shorted metal-ferroelectric-metal structure of Pca2_1 Hf0.5Zr0.5O2(001) with Ti-terminated TiN(111) as top and bottom electrodes, abrupt-interface monodomain model, ordered alloy 8 cation planes thick, TiN (rock salt) epitaxially strained to the film, P vs. cubic fluorite, added O coverage of 1/6 per outermost cation at the upper interface, P toward the upper interface by r2SCAN+rVV10 (remark: not checked against measurements; the reference film became distorted at an interface; includes any change in the interface's reconstruction) -> uncorrected change in energy on oxygen uptake by the stoichiometric interface, with O2 at 0 K as reference -5.56 eV per O added
polar Pca2_1 Hf0.5Zr0.5O2(001) slab between the (110) faces of two molybdenum electrodes shorted together, t = 8 cation layers, ordered alloy, bcc Mo strained to film, monodomain, abrupt interfaces, P = 0 for cubic fluorite, +1/6 O per outermost cation at top interface, P up (toward top) by LDA on r2SCAN+rVV10 geometries (remark: not checked against measurements; includes any change in the interface's reconstruction) -> uncorrected change in energy on oxygen uptake by the stoichiometric interface, with O2 at 0 K as reference -4.72 eV per O added
polar Pca2_1 Hf0.5Zr0.5O2(111) slab between the (0001) faces of two ruthenium electrodes shorted together, 6 cation planes thick, ordered alloy, hcp Ru strained to fit the film, abrupt single-domain model, polarization counted from cubic fluorite, with 1 O added for each outermost cation at its top interface, polarized away from the top interface by r2SCAN+rVV10 (remark: not checked against measurements; includes any change in the interface's reconstruction) -> uncorrected change in energy on oxygen uptake by the stoichiometric interface, with O2 at 0 K as reference -2.31 eV per O added
a shorted capacitor of polar (Pca21) Hf0.5Zr0.5O2 (001) between W(110) electrodes, 8 cation planes thick, ordered alloy, bcc W strained to fit the film, abrupt single-domain model, polarization counted from cubic fluorite, with 1/6 O added for each outermost cation at its top interface, polarized toward the top interface by RPBE on r2SCAN+rVV10 geometries (remark: not checked against measurements; includes any change in the interface's reconstruction) -> uncorrected change in energy on oxygen uptake by the stoichiometric interface, with O2 at 0 K as reference -3.65 eV per O added
a shorted capacitor of wurtzite Al0.67Sc0.33N (0001) between Al(111) electrodes, 8 cation planes thick, ordered alloy with zigzag chains of the rarer cation, fcc Al strained to fit the film, abrupt single-domain model, with 1/3 O added for each outermost cation at its top interface, polarized away from the top interface by LDA on r2SCAN+rVV10 geometries (remark: not checked against measurements; an electrode reconstructed; an electrode reconstructed in the reference capacitor; includes any change in the interface's reconstruction) -> uncorrected change in energy on oxygen uptake by the stoichiometric interface, with O2 at 0 K as reference -4.69 eV per O added